DFT results

Calculations on BrF3 (bromine trifluoride) (#19) with r²SCAN, of the electrons alone, at long wavelengths yield an optical index n of 1.694 and a refractive index anisotropy (Δn) of 0.341. With DFT (r2SCAN), we obtain for yttrium thallium germanide (Y2TlGe2) (#127) an E_form of -0.73 eV per atom. Calculations on barium aluminum silicide (BaAlSi) (#187) with r²SCAN+rVV10 yield an E_form of -0.48 eV per atom. Calculations on cesium mercury phosphide (Cs4HgP2) (#166) (temperature: 300) with Boltzmann equation in PET-MAD (on a structure that the potential relaxed and DFT didn't) yield a κ-weighted median phonon MFP (MLIP, BTE, 300 K) of 10.3 nm. Calculations on Sr4Al4Si4H3 (#156) with DFT-PBEsol yield a cell volume per atom of 19.5 Å3/atom. With r²SCAN+rVV10, we obtain for Ba3Pt2Sb2 (R-3m) a solar-weighted absorptance of a planar surface of 59 %, a −ε′/ε″ (1064 nm) of 0.00, a reflectivity at 1064 nm of 50 %, a visible light transmittance of a film 10 nm thick of 55 %, a polarization-dependent reflectance difference (1064 nm) of 27 points and a principal plasma energy ratio ħω_p,mid/ħω_p,max of 1. With HSE06+D3, we obtain for NH4NO2 (Imm2) a calculated energy band gap of 4.42 eV. Calculations on KCdPS4 (#82) with hybrid DFT (HSE06) yield a calculated minimum direct energy gap of 3.18 eV. Calculations on Li2ZrF6 (lithium hexafluorozirconate) (#15) with DFT (r2SCAN) (remark: without LO-TO splitting) yield a highest-frequency Γ mode without LO–TO splitting of 589 cm^-1. With DFT (r2SCAN), we obtain for InOCl (indium oxychloride) (#59) an electron effective mass of 0.35 mₑ. Calculations on SrZnF4 (I41/a) with DFT (r2SCAN) yield an E_form of -3.40 eV per atom. With r²SCAN+rVV10, we obtain for NbHSe2 (#160) a mass per unit volume of 6.16 g cm⁻³, a formation energy with respect to competing phases of -59 meV per atom and a cohesive energy of the solid of 4.51 eV per atom.